Calculated properties

Formula  Space group  System  experiment  Functional  Remark  Result
Cs2K4I5Br  Amm2  -  -  r²SCAN  -  hole mass (harmonic mean over directions) 1.276 m_e
C6HF5O  Cc  -  -  LDA  doubtful  hole mass (harmonic mean over directions) 6.127 m_e
Y2SeO6  I-42m  (110)-plane biaxial strain: -1%  -  GLLB-SC  doubtful  hole mass (harmonic mean over directions) 2.082 m_e
BaSrRhH5  Imm2  ε_[100] = -2.4%, uniaxial  -  MS2  doubtful  hole mass (harmonic mean over directions) 2.050 m_e
Ba2AlBiO6  Fm-3m  -  -  MS2  doubtful: the gap is so narrow that the bands may be inverted  hole mass (harmonic mean over directions) 0.973 m_e
Y6WS12  R-3  -  -  r²SCAN  -  hole mass (harmonic mean over directions) 0.648 m_e
Li14P2N6O3  P-3  under biaxial strain of +2.4% in the (0001) plane, other dimensions fixed  -  TPSS  doubtful  hole mass (harmonic mean over directions) 2.618 m_e
LiBa2CuSb2  P-6m2  -  -  r²SCAN  -  hole mass (harmonic mean over directions) 0.151 m_e
La2ZnPtO6  R-3  -  -  vdW-DF-cx  -  hole mass (harmonic mean over directions) 1.870 m_e
MgBe3Se4  P-43m  (001)-plane biaxial strain: -3%  -  PBEsol  -  hole mass (harmonic mean over directions) 0.426 m_e; energy relative to the unstrained cell 11.94 meV/atom; mean in-plane stress, positive in tension -3.424 GPa
SrCa3O12  C2  -  -  vdW-DF3-opt2  -  hole mass (harmonic mean over directions) 2.127 m_e
SrCu6F8  R-3  +1.5% biaxial strain in the (0001) plane  -  PBEsol  doubtful  hole mass (harmonic mean over directions) 5.199 m_e
Zn2PN3  Cmc21  +1.2% uniaxial strain along [100]  -  PBEsol  -  hole mass (harmonic mean over directions) 0.839 m_e; energy relative to the unstrained cell 1.206 meV/atom; uniaxial stress, positive in tension 3.215 GPa
WMoO6  R3m  (0001)-plane biaxial strain: -1.5%  -  HSE06  doubtful  hole mass (harmonic mean over directions) 1.565 m_e
CdGa4P4S  R3m  -  -  r²SCAN  -  hole mass (harmonic mean over directions) 0.263 m_e
K2Ag3Br5  C2/m  -  -  r²SCAN  doubtful  hole mass (harmonic mean over directions) 1.818 m_e
CsSbTe2  R3m  -  -  rMGGAC  doubtful  hole mass (harmonic mean over directions) 1.253 m_e
MgAl2SnO6  R3  -  -  r²SCAN  doubtful  hole mass (harmonic mean over directions) 1.808 m_e
ScHfNO2  I2_12_12_1  (001)-plane biaxial strain: -1%  -  PBEsol  -  hole mass (harmonic mean over directions) 0.951 m_e; energy relative to the unstrained cell 3.335 meV/atom; mean in-plane stress, positive in tension -4.242 GPa
Sr2LuAsO6  C2/m  -  -  PBEsol  doubtful  hole mass (harmonic mean over directions) 2.166 m_e
KCuH3  I4/mmm  -  -  vdW-DF2  -  hole mass (harmonic mean over directions) 0.447 m_e; shear modulus (Hill average) 14.34 GPa; Young's modulus (Hill average) 34.65 GPa; elastic constant C11 37.48 GPa; elastic constant C12 6.55 GPa
scheelite-type yttrium vanadate  -  -  -  TASK  -  hole mass (harmonic mean over directions) 2.467 m_e
wurtzite zinc(II) selenide  P6_3mc  ε_[1-100] = -0.75%, uniaxial  unstrained ZnSe (phase not stated): hole mass = 0.6 m_e (300 K, zincblende and wurtzite not distinguished)  MGGAC  -  hole mass (harmonic mean over directions) 0.443 m_e
SeO2 (selenium(IV) oxide)  P2_12_12_1  shear strain of +2.4% between the [100] and [001] directions  -  SCAN  -  hole mass (harmonic mean over directions) 8.367 m_e
Sc2MoO6  I-42m  -  -  rMS-RPBEl  -  hole mass (harmonic mean over directions) 2.045 m_e
Na2MgBr2Cl2  I4/mmm  -  -  r²SCAN  -  hole mass (harmonic mean over directions) 1.454 m_e
Mg2SnSiAs4  I-4  -1% biaxial strain in the (100) plane  -  PBEsol  -  hole mass (harmonic mean over directions) 0.244 m_e; median energy of the optical transitions 3.572 eV; energy relative to the unstrained cell 1.193 meV/atom; mean in-plane stress, positive in tension -0.744 GPa
MgCd2ZnSe4  P-42m  -  -  r²SCAN  -  hole mass (harmonic mean over directions) 0.337 m_e; shear modulus (Hill average) 18.52 GPa; Young's modulus (Hill average) 49.89 GPa; elastic constant C11 69.41 GPa; elastic constant C12 46.99 GPa
C4H8N2O2Se  P-1  at 3 GPa  -  rVV10  -  hole mass (harmonic mean over directions) 2.614 m_e
InAl5As3P3  P3m1  ε_[11-20] = -2.25%, uniaxial  -  PBEsol  doubtful: the gap is so narrow that the bands may be inverted  hole mass (harmonic mean over directions) 0.272 m_e
Sr2Ca2Mg2P2BiSb  Cm  -  -  PBEsol  -  hole mass (harmonic mean over directions) 0.352 m_e
MgZnO2  P3m1  ε_[11-20] = +1.5%, uniaxial  -  r²SCAN  doubtful  hole mass (harmonic mean over directions) 0.884 m_e